Calculated properties

Q: What does r²SCAN+rVV10 give for K2CaThS4 (space group P2/m)?
A: The barycentre of the filled part of the S 3p band referenced to the valence band edge Ev is -1.19 eV.

Task: estimate the r²SCAN+rVV10 result for RbS₅Sr₂U (space group No. 71).
Answer: barycentre of the filled part of the S 3p band referenced to the valence band edge Ev -1.89 eV

Task: estimate the r²SCAN result for CeHS (space group P63/mmc).
Answer: barycentre of the filled part of the S 3p band referenced to the valence band edge Ev -3.67 eV

Task: estimate the r²SCAN+rVV10 result for HgITl (space group No. 129).
Answer: barycentre of the filled part of the I 5p band referenced to the valence band edge Ev -2.22 eV